First-principles data

## C₂₄H₃₄N₂O₂Si₂ (P1̄)
r2SCAN+rVV10 results
elastic modulus c45: -0.7 GPa
elastic modulus c46: 3.4 GPa
elastic modulus c56: -0.3 GPa

## Sr₄CrMoO₈ (C2/m)
r2SCAN+U results
elastic modulus c44: 69.8 GPa
elastic modulus c55: 106 GPa
elastic modulus c66: 69.5 GPa
elastic modulus c15: 4.2 GPa
elastic modulus c25: 0.1 GPa
elastic modulus c35: 5.4 GPa

## BaPbHgO₂Br₂ (Cm)
r2SCAN+rVV10 results
elastic modulus c11: 87.1 GPa
elastic modulus c12: 31.1 GPa
elastic modulus c13: 22.7 GPa
elastic modulus c22: 60.8 GPa
elastic modulus c23: 27.3 GPa
elastic modulus c33: 48.8 GPa

## YbCr2Al20 (Fd-3m)
r2SCAN meta-GGA results
elastic modulus c11: 162 GPa
elastic modulus c12: 55.8 GPa
elastic modulus c44: 63.8 GPa

## Cs₆AlSb₃ (P2₁/m)
r2SCAN+rVV10 results
elastic modulus c11: 26.6 GPa
elastic modulus c12: 7.8 GPa
elastic modulus c13: 8.4 GPa
elastic modulus c22: 30.7 GPa
elastic modulus c23: 10.7 GPa
elastic modulus c33: 26.9 GPa

## Nb₂MoO₆ (C2/m)
r2SCAN+U results
elastic modulus c44: 148 GPa
elastic modulus c55: 124 GPa
elastic modulus c66: 85.8 GPa
elastic modulus c15: -43.6 GPa
elastic modulus c25: 0.7 GPa
elastic modulus c35: 44.8 GPa

## Ga₅As₃Se₃ (Pmm2)
r2SCAN+rVV10 results
elastic modulus c44: 35.7 GPa
elastic modulus c55: 43.9 GPa
elastic modulus c66: 15.3 GPa

## FeB2O4 (P-1)
r2SCAN+U results
elastic modulus c45: -8.9 GPa
elastic modulus c46: -1.8 GPa
elastic modulus c56: -37.8 GPa

## Ba6AsS4 (Cmcm)
r2SCAN+rVV10 results
elastic modulus c44: 14.7 GPa
elastic modulus c55: 20.5 GPa
elastic modulus c66: 31.3 GPa

## CuAu2Zn6 (C2/m)
r2SCAN meta-GGA results
elastic modulus c44: 52.4 GPa
elastic modulus c55: 28.7 GPa
elastic modulus c66: 56.2 GPa
elastic modulus c15: 13.5 GPa
elastic modulus c25: -6.2 GPa
elastic modulus c35: -9.9 GPa

## MgCr₂O₂(PO₄)₂ (P1̄)
r2SCAN+U results
elastic modulus c11: 206 GPa
elastic modulus c12: 46.8 GPa
elastic modulus c13: 70.4 GPa
elastic modulus c22: 265 GPa
elastic modulus c23: 72.6 GPa
elastic modulus c33: 250 GPa

## C₆H₄N₂O₇U (C2)
r2SCAN+rVV10 results
elastic modulus c44: 14.6 GPa
elastic modulus c55: 6.2 GPa
elastic modulus c66: 6.6 GPa
elastic modulus c15: 0.2 GPa
elastic modulus c25: -1.0 GPa
elastic modulus c35: -9.3 GPa

## CuScW₂O₈ (P1̄)
r2SCAN meta-GGA results
elastic modulus c24: 18.8 GPa
elastic modulus c25: -16.4 GPa
elastic modulus c26: -11.3 GPa
elastic modulus c34: 17.2 GPa
elastic modulus c35: -34.2 GPa
elastic modulus c36: -20.0 GPa

## CuAuSe₃S (P2₁/m)
r2SCAN meta-GGA results
elastic modulus c44: 28.0 GPa
elastic modulus c55: 23.8 GPa
elastic modulus c66: 27.7 GPa
elastic modulus c15: 2.0 GPa
elastic modulus c25: 0.3 GPa
elastic modulus c35: 17.6 GPa

## In2Cr3O8 (C2/m)
r2SCAN+U results
elastic modulus c11: 316 GPa
elastic modulus c12: 114 GPa
elastic modulus c13: 143 GPa
elastic modulus c22: 307 GPa
elastic modulus c23: 129 GPa
elastic modulus c33: 271 GPa

## BaPdF₅ (P1̄)
r2SCAN meta-GGA results
elastic modulus c11: 63.0 GPa
elastic modulus c12: 27.7 GPa
elastic modulus c13: 34.2 GPa
elastic modulus c22: 79.1 GPa
elastic modulus c23: 35.9 GPa
elastic modulus c33: 58.3 GPa

## W₃Te₄ (R3̄)
r2SCAN+rVV10 results
elastic modulus c11: 73.2 GPa
elastic modulus c12: 24.9 GPa
elastic modulus c13: 33.9 GPa
elastic modulus c33: 63.1 GPa
elastic modulus c44: 33.9 GPa
elastic modulus c14: 21.7 GPa

## cesium monofluorophosphate (Pnma)
r2SCAN meta-GGA results
elastic modulus c44: 11.4 GPa
elastic modulus c55: 11.3 GPa
elastic modulus c66: 7.0 GPa

## Mg5Si2O8F2 (P21/c)
r2SCAN meta-GGA results
elastic modulus c46: 3.9 GPa

## ScAgZn₂ (Fm3̄m)
r2SCAN meta-GGA results
elastic modulus c11: 120 GPa
elastic modulus c12: 83.8 GPa
elastic modulus c44: 70.7 GPa

## Sc₅Ru₄Cu (P4/mmm)
r2SCAN meta-GGA results
elastic modulus c11: 253 GPa
elastic modulus c12: 79.6 GPa
elastic modulus c13: 82.7 GPa
elastic modulus c33: 222 GPa
elastic modulus c44: 45.0 GPa
elastic modulus c66: 47.3 GPa

## Ba₂PdPt₃ (R3̄m)
r2SCAN meta-GGA results
elastic modulus c11: 170 GPa
elastic modulus c12: 82.9 GPa
elastic modulus c13: 75.8 GPa
elastic modulus c33: 153 GPa
elastic modulus c44: 32.5 GPa
elastic modulus c14: 6.0 GPa

## LaSc₂Te₄ (Cmcm)
r2SCAN+rVV10 results
elastic modulus c44: 16.5 GPa
elastic modulus c55: 33.6 GPa
elastic modulus c66: 43.2 GPa

## KAl(NH₂)₄ (C222₁)
r2SCAN meta-GGA results
elastic modulus c44: 7.0 GPa
elastic modulus c55: 10.1 GPa
elastic modulus c66: 10.0 GPa

## TiGeSe₃ (P1̄)
r2SCAN+rVV10 results
elastic modulus c11: 116 GPa
elastic modulus c12: 32.5 GPa
elastic modulus c13: 12.8 GPa
elastic modulus c22: 113 GPa
elastic modulus c23: 13.1 GPa
elastic modulus c33: 36.5 GPa

## Ni₂AuAl (P4/mmm)
r2SCAN meta-GGA results
elastic modulus c11: 276 GPa
elastic modulus c12: 129 GPa
elastic modulus c13: 161 GPa
elastic modulus c33: 260 GPa
elastic modulus c44: 126 GPa
elastic modulus c66: 95.1 GPa

## Heusler Cu₂ZrIn
r2SCAN meta-GGA results
elastic modulus c11: 176 GPa
elastic modulus c12: 107 GPa
elastic modulus c44: 78.2 GPa

## ScZn₂Ga₃ (Cmmm)
r2SCAN meta-GGA results
elastic modulus c44: 56.7 GPa
elastic modulus c55: 53.4 GPa
elastic modulus c66: 54.4 GPa

## ZnMn₂GaO₆ (P1)
r2SCAN+U results
elastic modulus c11: 358 GPa
elastic modulus c12: 167 GPa
elastic modulus c13: 136 GPa
elastic modulus c22: 335 GPa
elastic modulus c23: 121 GPa
elastic modulus c33: 301 GPa

## Ca₂ZnWO₆ (C2/m)
r2SCAN meta-GGA results
elastic modulus c46: 8.9 GPa

## MnCoGe (Pnma)
r2SCAN meta-GGA results
elastic modulus c11: 182 GPa
elastic modulus c12: 92.2 GPa
elastic modulus c13: 114 GPa
elastic modulus c22: 242 GPa
elastic modulus c23: 157 GPa
elastic modulus c33: 273 GPa

## Sc₄RuCu₃ (P4/mmm)
r2SCAN meta-GGA results
elastic modulus c11: 171 GPa
elastic modulus c12: 81.0 GPa
elastic modulus c13: 74.7 GPa
elastic modulus c33: 152 GPa
elastic modulus c44: 48.6 GPa
elastic modulus c66: 51.0 GPa